[HSE] In2AgMg9 [P4/mmm], Hg(In) center, 1/8 substitution: substitution energy = -0.16 eV
[PBEsol+DMFT] AgMn3N [P-4m2]: largest lasting moment of a d shell in the paramagnet = 3.548 μB, largest instantaneous moment of a d shell = 3.707 μB
[r²SCAN] CoNi3Al4 [Pmmm], Li substituting for Ni (site 2 of 2), 1 in 12 (remark: doubtful: the cells may be in different spin or electronic states, so their differences needn't come from the stated change): density of states within about 0.4 eV of the Fermi level = 0.395 states/eV per atom, net spin moment of the cell = 4.175 μB
[GGA-PBEsol] Mg2TeSe [P4/mmm]: median energy of the optical transitions = 4.706 eV, energy of mixing from MgSe and MgTe in the Fm-3m structure = 53.67 meV/atom
[r²SCAN] GaIn2Mg7 [P3m1], neutral V(Ga) center, relative to the pure elements, supercell of 70 atoms: defect formation energy = 1.25 eV
[r2SCAN+rVV10] CaMg5Pt6 [Cmmm]: density of states within about 0.4 eV of the Fermi level = 0.229 states/eV per atom
[GGA-PBEsol] GaPdSc [P-6m2] (remark: without LO-TO splitting): top optical phonon = 233 cm⁻¹
[DFT-LDA] RhRuHf2 [Fm-3m] (remark: doubtful: it includes the strain energy of another functional's geometry): energy of formation = -0.78 eV per atom
[r²SCAN] InPtRhSc [I-4m2], (100) surface plane, 8.5 Å thick: mean distance to the nearest neighbour = 2.704 Å, distance between the film's outermost nuclei = 7.170 Å, shortest distance between two atoms = 2.554 Å
[r²SCAN] Sc2LuYO6 [R3], neutral Y(i) center, 40-site supercell: largest shift of a host atom = 0.589 Å
[r²SCAN] Zr2V3Ir [R-3m], Mn substituting for V, 1 in 12: lattice constant a = 5.154 Å, lattice constant c = 12.81 Å, mean distance from the doped site to its 6 nearest neighbours = 2.542 Å, change in volume per atom = -1.015 %
[r²SCAN] Zn2CdO3 [Cc], F(O) center (site 1 of 3), 1/18 substitution: lattice constant a = 5.791 Å, lattice constant b = 10.12 Å, lattice constant c = 5.750 Å, mean distance from the doped site to its 4 nearest neighbours = 2.225 Å, change in volume per atom = 1.415 %
[r²SCAN] LaNiO3 [R-3c], V substituting for La, 1 in 8: spin polarisation near the Fermi level = 92.92 %
[PET-OMat-S (machine-learned potential)] RuPuB4 [Cmmm] (remark: not the ground state): volume = 10.2 Å³ per atom
[HSE] TiZrSi [P31m], neutral Si(Ti) center, 27-site supercell: density of states within about 0.4 eV of the Fermi level = 0.409 states/eV per atom
[r²SCAN] Sn5GeSe6 [C2/m], (010) surface plane, 12.5 Å thick: surface energy = 0.14 J/m²
[HSE] AlPt3 [I4/mcm], Pd(Al) center, 12.5% Pd-doped: density of states within about 0.4 eV of the Fermi level = 0.570 states/eV per atom
[r²SCAN] ZnSr2PAs [P2_1/m], (100) surface plane, 7.0 Å thick: ionization potential = 3.21 eV
[PET-OMat-S+D3(BJ) (machine-learned potential)] β-GaSe [P6_3/mmc], Fe(Ga) center, 1/16 substitution: substitution energy = 1.77 eV
[vdW-DF] La3NiCu3 [C2/m] (remark: doubtful: it includes the strain energy of another functional's geometry): energy of formation = -0.27 eV per atom
[r²SCAN] Rh6LaSi4 [P-6m2], Ga(Si) center (8-fold site), 1/12 substitution: density of states within about 0.4 eV of the Fermi level = 0.351 states/eV per atom
[HSE] Pt2MoSi2Ge [Pmc2_1], (110) surface plane, 9.8 Å thick: density of states within about 0.2 eV of the Fermi level = 0.272 states/eV per atom
[HISS] η-UO3, (100) surface plane, 5.2 Å thick: ionization potential = 9.36 eV
[GGA-PBEsol] Ga2Y2Mg [P4/mbm], (100) surface plane, 3.7 Å thick: density of states within about 0.2 eV of the Fermi level = 1.178 states/eV per atom
[WC] B8As3P5 [Cm] (remark: doubtful: it includes the strain energy of another functional's geometry): energy of mixing from BP and BAs in the P63mc structure = 9.425 meV/atom
[GGA-PBEsol] W4Ti3 [R-3m], (0001) surface plane, 6.3 Å thick: work function = 4.40 eV
[optPBE-vdW] AlZn5Y6 [Cmmm], (010) surface plane, 15.0 Å thick: density of states within about 0.2 eV of the Fermi level = 0.932 states/eV per atom
[GGA-PBEsol] Sn3GaZn4Sr2 [P-4m2], neutral B(i) center, relative to the pure elements, supercell of 30 atoms: defect formation energy = 2.49 eV
[PET-OMAD-S (machine-learned potential)] SnAu3Mg2Sr3 [Amm2] (remark: without LO-TO splitting): top optical phonon = 221 cm⁻¹
[EAM (force field)] Co16MoFe [C2/m]: transverse speed of sound in a polycrystal = 2.358 km/s, elastic Debye temperature = 351.1 K
[HSE] HgCu2SiS2Se2 [C2], neutral V(S) center, relative to the pure elements, supercell of 32 atoms (remark: doubtful: it includes the strain energy of another functional's geometry): defect formation energy = 2.23 eV
[r2SCAN+SOC] Ta2LaN4 [Cmcm], Hf(La) center, 1/6 substitution: density of states within about 0.4 eV of the Fermi level = 0.175 states/eV per atom